r²SCAN gives BaMg$_4$Ag$_4$ in I4/m a colour CIELAB (L*) of 87, a colour CIELAB (a*) of 0.00, a colour CIELAB (b*) of 2 and a colour CIELAB (C*) of 2.